a Si vacancy near the interface of SiO2 on 4H-SiC(1-100), 5.5 Å into the 4H-SiC from interface 1, at a site bonded to 4 C; TASK (remark: one site in one model; shallow levels aren't counted; the defect moves or rebonds away from this site); trap charge state in equilibrium with E_F at E_v of 4H-SiC 2 e; equilibrium defect charge with E_F aligned to the bottom of the conduction band of 4H-SiC -3 e